DFT results

With r²SCAN, we obtain for V_O filled by one H in low-density amorphous InGaZnO₄ (mass density 5.53 g/cm³) (charge state +1, H–Ga bonds 1.72 and 1.72 Å, H–In bond 2.43 Å, shortest H–O distance 2.64 Å) (remark: a learned potential made the glass; this method's wavenumbers just missed their lab check) a highest harmonic vibrational frequency of H of 1620 cm^-1 and a Bader net charge on hydrogen of -0.49 e. With r²SCAN + Boltzmann transport with a constant mean free path, we obtain for orthorhombic RuNbP (#62) (crystal structure from r2SCAN, cell edges b, a, c in order of increasing length) (remark: not checked against measurements) a transverse orbital magnetoresistance ratio averaged over three axes for field times mean free path of 100 T nm of 2.0 %, a transverse orbital magnetoresistance ratio averaged over three axes for field times mean free path of 1000 T nm of 69 %, an orbital contribution to the longitudinal magnetoresistance at Bλ = 100 T nm, averaged over x, y and z of 0.72 % and an orbital contribution to the longitudinal magnetoresistance at Bλ = 1000 T nm, averaged over x, y and z of 12 %. Calculations on the step along [1-10] on the (110) surface of Mo (Im-3m) (unreconstructed, one layer high, from the vicinal (5 5 -2) surface with terraces 7.8 Å wide) with GGA-PBEsol (remark: the same calculation in r2SCAN+rVV10 missed its lab check) yield an energy to form one repeat length of step edge of 790 meV and a ledge energy per unit length of 178.5 meV/Å. Calculations on the gas-phase negative-ion formation process OsS + e⁻ → S⁻ + Os with r²SCAN-D4//ωB97X-D3(BJ) (remark: not checked against measurements; includes a large, rough spin-orbit shift) yield a thermochemical threshold Eth(0 K) of 2.17 eV.